Calculated properties

crystal & symmetry & case & theory & remark & result \\
\hline
a-InGaZnO$_4$ terminated by OH at an areal density of 6.9 nm⁻² & - & band of the antisymmetric Si-C stretch of CH3 bonded to Si (mixed with the rock of CH3 bonded to Si; skeletal bend at Si bonded to two C and two O; one mode per cell) at the reacting site after the step O-H* + O-SiMe2(NMe2)* → (O)2SiMe2* + HNMe2 (earlier: SiMe2(NMe2)2 binds at O-H and loses NMe2 as HNMe2), 1.2 nm² cell & r2SCAN+rVV10 & such values missed their lab check in r2SCAN+rVV10; one small patch, and a learned potential made the glass; the product may have lower forms & wave number (harmonic) 783 cm^-1; harmonic freq. (deuterated, H → D) 696 cm^-1 \\
α-cristobalite SiO$_2$(101) with a single-silanol density of 4.9 nm⁻² & - & band of the bend of OH bonded to Si (the highest in wavenumber of 3 such; one mode per cell) at the reacting site after the step O-H* + SiPh(OMe)3 → O-SiPh(OMe)2* + MeOH, 1.6 nm² cell & rev-vdW-DF2 & such values missed their lab check in r2SCAN+rVV10; the product may have lower forms & wave number (harmonic) 1033 cm^-1 \\
3C-carborundum & - & Si$_\text{i}$ defect, 3C polytype, charge 0, C2v symmetry, local vibrational mode: the 3rd highest of 4, mostly of atoms other than the defect's Si, in a phonon gap & DFT (r2SCAN) & its lab check passed, but had no case like this & wave number within the harmonic approximation 683 cm^-1 \\
Ir(111) with fcc-site O at one-quarter-monolayer coverage in a (2×2) arrangement & - & band of the bend of CH bonded to two C and Ru (mixed with the C-C stretch of CH bonded to two C and Ru; the 2nd highest in wavenumber of 6 such; one mode per cell) at the reacting site after the step Ru(EtCp)2 → C14H17Ru* + H* (Ru(EtCp)2 dissociates at a C-H bond of an ethyl's CH3), 1.0 nm² cell & r2SCAN+rVV10 & such values missed their lab check in r2SCAN+rVV10; the product may have lower forms & wave number (harmonic) 1414 cm^-1 \\
adsorbate-free Si(100) with tilted dimers in a p(2×2) arrangement & - & band of the symmetric N-C stretch of CH3 bonded to N (mixed with the rock of CH3 bonded to N; the higher in wavenumber of 2 such; 2 modes per cell) at the reacting site after the step HfCp(NMe2)3 → Hf(C5H5)(NMe2)2* + NMe2*, 1.2 nm² cell & DFT-PBEsol & the product may have lower forms & intensity-weighted mean harmonic frequency 963 cm^-1 \\
wurtzite GaN & P63mc & S on N's site next to interstitial F, charge 0, Cs symmetry, local vibrational mode: the 2nd highest of 7, mostly of atoms other than the defect's F & RPBE at r2SCAN's lattice & may lie within the host's longitudinal optical band & wave number within the harmonic approximation 769 cm^-1 \\
2H-tungsten(IV) selenide & - & H$_\text{i}$-Cl$_\text{Se}$ associate, 2H polytype, at the measured lattice, charge 0, Cs symmetry, local vibrational mode: the highest of 3, mainly a stretch of W-H & DFT-PBEsol & - & wave number within the harmonic approximation 2257 cm^-1 \\
clean Ge(001)-2×1 & - & band of the rock of SiH2 bonded to C and Ge (mixed with the rock of CH3 bonded to Si; one mode per cell) at the reacting site after the step SiH3CH3(g) → SiH2CH3* + H* (at the two atoms of one dimer (bare Ge and bare Ge)), 2.6 nm² cell & r2SCAN+rVV10 & the product may have lower forms & wave number (harmonic) 445 cm^-1; harmonic freq. (deuterated, H → D) 334 cm^-1 \\
pristine Rh(111) & - & band of the symmetric C-H stretch of CH3 bonded to three Rh (one mode per cell) at the reacting site after the step InMe3 → InMe2* + Me*, 1.0 nm² cell & DFT-PBEsol & such values missed their lab check in r2SCAN+rVV10; the product may have lower forms & wave number (harmonic) 2615 cm^-1 \\
h-boron nitride & - & V$_\text{B}$-C$_\text{B}$ associate, at the measured lattice, charge -2, C1 symmetry, local vibrational mode: the only one, mainly a stretch of N-C & hybrid DFT (HSE06) & - & wave number within the harmonic approximation 1668 cm^-1 \\
zinc-blende GaAs & F-43m & O on As's site next to Si on As's site, charge 0, Cs symmetry, local vibrational mode: the highest of 6 & RPBE at r2SCAN's lattice & - & harmonic vibrational frequency (64-site supercell, single k-point) 414 cm^-1 \\
Ru(0001), with a quarter layer of O in hcp hollows (2×2) & - & band of the symmetric Ru-O stretch of O bonded to three Ru and Ti (the lower in wavenumber of 2 such; one mode per cell) at the reacting site after the step TiCl4 → TiCl3* + Cl*, 1.0 nm² cell & r2SCAN+rVV10 & such values missed their lab check in r2SCAN+rVV10; the product may have lower forms & wave number (harmonic) 342 cm^-1 \\
hydroxylated α-Al$_2$O$_3$(0001) with a bridging OH density of 15.3 nm⁻² & - & band of the C-C stretch of CH3 bonded to C (mixed with the bend of OH bonded to two Al; twist of CH2 bonded to C and Ru; the higher in wavenumber of 2 such; one mode per cell) at the reacting site after the step Ru(dmbd)(CO)3 → Ru(dmbd)(CO)2* + CO (dmbd = 2,3-dimethylbutadiene), 1.4 nm² cell & DFT-PBEsol & such values missed their lab check in r2SCAN+rVV10; the product may have lower forms & wave number (harmonic) 903 cm^-1 \\
β-Si3N4(0001) with 6.0 NH2 and 6.0 NH per nm² & - & band of the scissor of NH2 bonded to Hf and Si (mixed with the scissor of NH2 bonded to Hf; scissor of NH2 bonded to Si; 2 modes per cell) at the reacting site before the step N-H* + N-Hf(NH2)3* → (N)2Hf(NH2)2* + NH3 (earlier: HfCl4 binds at N-H and loses Cl as HCl, then NH3 replaces the grafted group's Cl with NH2, releasing HCl (three times)), 1.5 nm² cell & DFT-PBEsol & such values missed their lab check in r2SCAN+rVV10 & intensity-weighted mean harmonic frequency 1507 cm^-1 \\
bixbyite In2O3 & Ia-3 & N on O's site next to N on O's site, charge +2, C2 symmetry, local vibrational mode: the only one, mainly a stretch of N-N & DFT (r2SCAN) & its lab check passed, but had no case like this & wave number within the harmonic approximation 1361 cm^-1; harmonic wavenumber ν̃ with both of the defect's nitrogen-14 atoms replaced by nitrogen-15 1315 cm^-1 \\
aminated monoclinic HfO$_2$(001) bearing 3.8 μ-NH$_2$ and 3.8 μ-OH per nm² & - & loss peak (mostly the antisymmetric N-H stretch of NH2 bonded to two Hf) in the infrared difference spectrum (after less before, reacting groups only, field normal to the surface, 20 cm-1 line width) of the step N-H* + SiMe3(NMe2) → N-SiMe3* + HNMe2, 1.1 nm² cell & r2SCAN+rVV10 & such values missed their lab check in r2SCAN+rVV10; the product may have lower forms & wave number (harmonic) 3556 cm^-1 \\
cubic BAs & F-43m & interstitial H, charge -1, C3v symmetry, local vibrational mode: the 4th highest of 4, mostly of atoms other than the defect's H, in a phonon gap & DFT (r2SCAN) & its lab check passed, but had no case like this & wave number within the harmonic approximation 381 cm^-1; harmonic frequency with the defect's H replaced by D 372 cm^-1; ω$_{harm}$ (¹¹B → ¹⁰B at one B site 1.20 Å from the defect H) 397 cm^-1 \\
Si$_{0.5}$Ge$_{0.5}$(100) dimer row with OH on Si and H on Ge in every dimer, alternating side to side & - & band of the skeletal bend at Si bonded to three C and O (mixed with the motion of the slab's own bonds; one mode per cell) at the reacting site after the step O-H* + SiMe3(NMe2) → O-SiMe3* + HNMe2, 1.2 nm² cell & rev-vdW-DF2 & one random arrangement of the alloy; the product may have lower forms & wave number (harmonic) 290 cm^-1 \\